First-principles data

r2SCAN+rVV10 run on HfO2 in non-crystalline form, reaction Hf-O + H2S → Hf-SH + H-O of one molecule with one Hf-O bond, at one 2.28 Å bond picked as typical, with the attacked Hf bonded to 8 O, and the leaving O to 4 Hf at angles of 90°, 97° and 100° to the bond, in the product (remark: a learned potential made the glass; other bonds change too; the molecule falls apart with no barrier) finished: Bader charge on Hf at the site of attack = 2.56 e, q_Bader(leaving O) = -1.38 e, q_Bader(S of the molecule) = -0.66 e, q_Bader(transferred H) = 0.63 e
r2SCAN+rVV10 run on Hf2Si2O5N2 in non-crystalline form, reaction Hf-O + H2 → Hf-H + H-O of one molecule with one Hf-O bond, at one 2.11 Å bond picked as typical, with the attacked Hf bonded to 4 O and 2 N, and the leaving O to 1 Si and 2 Hf at angles of 97° and 100° to the bond, with the molecule beside it, before it reacts (remark: a learned potential made the glass; other bonds change too) finished: Bader charge on Hf at the site of attack = 2.53 e, q_Bader(leaving O) = -1.47 e, Bader charge of the molecule-derived attacking H = -0.04 e, q_Bader(transferred H) = 0.06 e